PBE+D3(BJ) predicts that trigonal TiSSe (P-3m1) has a ΔHf of -1.28 eV/atom. DFT-LDA predicts that rhombohedral Li2TiMoO6 (R-3) has a lowest Γ-point phonon frequency excluding acoustic modes (imaginary reported as negative) of -151.8 cm^-1 and an average high-frequency dielectric constant of 8.178. MACE-MPA-0 (machine-learned potential) gives AlB2-type HfB2 (P6/mmm) (under uniaxial strain of -1.6% in the [0001] direction) (remark: without LO-TO splitting) a top zone-centre optical mode of 714 cm^-1. rev-vdW-DF2 predicts that Janus SnSSe (P3m1) has an average volume per atom of 24.6 Å3/atom. DFT (PBE) gives t-ZrO2 (sheared by +4.5% between the [001] and [100] axes) a strain energy of 0.840 meV/atom and a stress in shear of 0.489 GPa. optB88-vdW predicts that hexagonal WMoTe4 (P-6m2) (under an applied pressure of 2 GPa) has a calculated minimum direct band gap of 0.940 eV. DFT (PBEsol) predicts that tetragonal Ba3ZrTi2O9 (P4mm) has an average volume per atom of 13.3 Å3/atom. GFN1-xTB (tight binding) predicts that orthorhombic Ga4As3Sb (Pmm2) (remark: without LO-TO splitting) has a top zone-centre optical mode of 225 cm^-1. DFT (PBEsol) gives ZrNbCN (P4/mmm) a ΔHf of -1.15 eV/atom. DFT-LDA predicts that GaAl2Sb2As (Imm2) (remark: doubtful) has an average electron effective mass of 0.15 m_e. SevenNet-0 (machine-learned potential) gives cubic RbZnF3 a B0 of 66 GPa. DFT (PBE) predicts that tetragonal Sr2BiNbO6 (I4/m) has a ΔHf of -2.42 eV/atom.